Simulation summary

harmonic transition-state theory on RPBE//rev-vdW-DF2 gives the Al(acac)(CH<sub>3</sub>)<sub>2</sub>* → Al(acac)(CH<sub>3</sub>)* + CH<sub>3</sub>* step on nickel (111) (acac: acetylacetonate) (remark: a pose with a barely broken bond is lower; DFT didn't follow the whole path; the reactant is unbound in this method, so this means little) a decadic logarithm of the forward rate coefficient in s⁻¹ at 200 °C of 9.1, a decadic logarithm of the forward rate coefficient in s⁻¹ at 300 °C of 9.6 and a decadic logarithm of the forward rate coefficient in s⁻¹ at 400 °C of 10.0. r2SCAN meta-GGA predicts that (Zn, Hf)-codoped w-GaN with Zn on 8.33% and Hf on 8.33% of cation sites ((0001) film, equibiaxial strain +2%, one SQS realization, cell contents Ga<sub>40</sub>Zn<sub>4</sub>Hf<sub>4</sub>N<sub>48</sub>) (remark: the same calculation in r2SCAN+rVV10 missed its lab check) has a high-frequency dielectric constant perpendicular to the c axis of 5.79 and an out-of-plane optical dielectric constant (parallel to c) of 5.90. DD-PBE0 on HSE06 geometries gives a F-for-O substitution complexed with a Si-for-Hf substitution in m-HfO<sub>2</sub> (charge 0, spin 1/2, on the O site with 3 Hf at a mean 2.08 Å, about C1 symmetry, nucleus: Hf with 7 O at 2.03 to 2.24 Å, 3.48 Å from the atom with the most spin) (remark: the isotropic part lacks core polarization) a ¹⁷⁷Hf isotropic hyperfine parameter a<sub>iso</sub> of 9.30 MHz and a ¹⁷⁷Hf dipolar HFC A<sub>dip</sub> (A∥ = A<sub>iso</sub> + 2A_dip) of 0.79 MHz. PBE0-D4//rev-vdW-DF2 gives solid Ir(C5Me5)(cod) (molecular crystal, space group P21/c, 4 formula units per primitive cell, hypothetical packing copied from the Co analogue) (remark: the same calculation in rev-vdW-DF2 missed its lab check on differences between like compounds) a ΔH<sub>subl</sub> at T = 298 K of 93.1 kJ/mol. DD-PBE0 on HSE06 geometries predicts that a F-for-O substitution complexed with F at an interstitial site in monoclinic ZrO<sub>2</sub> in P2<sub>1</sub>/c, #14 (charge +1, spin 1/2, on the O site with 3 Zr at a mean 2.09 Å, about C1 symmetry, nucleus: Zr with 7 O at 2.06 to 2.27 Å, 2.16 Å from the atom with the most spin) has a ⁹¹Zr quadrupole coupling constant C<sub>Q</sub> of 17.8 MHz and a net spin within the atom's Voronoi cell of -0.015 electrons. HSE06 hybrid DFT gives In-site Sn near the a-HfO<sub>2</sub>/a-In<sub>3</sub>GaZn<sub>2</sub>O<sub>8</sub> interface (at a depth of 2.4 Å in amorphous In<sub>3</sub>GaZn<sub>2</sub>O<sub>8</sub> from interface 2, 6-fold coordinated by O) (remark: one site in one model; shallow levels aren't counted) a Fermi-level-independent charge state in the band gap of amorphous In<sub>3</sub>GaZn<sub>2</sub>O<sub>8</sub> of 1 e. r2SCAN+rVV10 predicts that an isolated Cl adatom on a 1T-PtSe<sub>2</sub> monolayer has a shortest distance to an Se atom at the most stable adsorption site of 2.40 Å, a vertical distance above the outermost atom of the clean surface, at the minimum-energy site of 2.11 Å, a Bader charge in the ground-state adsorption site of -0.40 e and an adatom local spin magnetic moment, magnitude, by Hirshfeld analysis at the energetically most favourable site of 0.26 Bohr magnetons. r2SCAN meta-GGA gives an Al vacancy near the interface of a SiO<sub>2</sub> layer on the polar faces of Al<sub>0.25</sub>Ga<sub>0.75</sub>N (site 5.8 Å inside Al<sub>0.25</sub>Ga<sub>0.75</sub>N from interface 1, where the metal face (0001) of Al<sub>0.25</sub>Ga<sub>0.75</sub>N meets SiO<sub>2</sub>, with 4 N nearest neighbours) (remark: one site in one model; a metastable level in HSE06; the defect moves or rebonds away from this site; not converged with the cell's size; an unsure charge correction; the same calculation in HSE06 missed its lab check) a trap energy E<sub>T</sub> − E<sub>V</sub> for the +3/+2 transition, with respect to the Al<sub>0.25</sub>Ga<sub>0.75</sub>N valence band of 0.73 eV. r2SCAN+rVV10 predicts that the band of the antisymmetric C-H stretch of CH2 bonded to C and Ru (2 modes per cell) at the reacting site after the step O-H* + Ru(EtCp)(dmpd) → O-Ru(dmpd)* + EtCpH (dmpd = 2,4-dimethylpentadienyl) on hydroxylated α-cristobalite SiO<sub>2</sub>(101) (single silanols, 4.9 OH/nm²) (cell area 1.6 nm²) (remark: not checked against measurements; the product may have lower forms) has an out-of-plane IR intensity per cell of 3.2 km/mol. optB86b-vdW on r2SCAN geometries predicts that Ga diffusion by exchange with a vacancy in cubic ZrN in Fm-3m, #225 (substitutional on the N site, paired with V_N) (remark: the same calculation in r2SCAN missed its lab check) has an activation energy of diffusion at a fixed vacancy concentration of 3.06 eV. PBE0-D3(BJ)/SMD//B3LYP-D4 predicts that the aqueous oxidation of the Si-Ge bond of SiH2(GeH3)-GeH3 (a cluster model of SiGe) by HOCl (3 further explicit waters, etchant at 1 mol/L, an alternative to the lowest path found, multistep oxidation) (remark: this method missed its lab check; only the oxidant's O transfer was searched, and its Cl transfer may be much faster; ωB97M-V's barriers for Ge and SiGe are far above those from measured etch rates) has a largest free energy barrier at 25 °C measured from the reactants or any preceding minimum of 95.9 kJ/mol. rev-vdW-DF2 predicts that adsorbed CH<sub>3</sub>CHNH on Pt(111) has a ΔE<sub>ZPE</sub>,ads of 0.06 eV, a net Bader charge of the adsorbate of -0.10 e, an adsorption-induced work function change at a coverage of one adsorbate per 1.29 nm² of -0.74 eV and an ω<sub>max</sub> of the adsorbate (harmonic) of 3313 1/cm.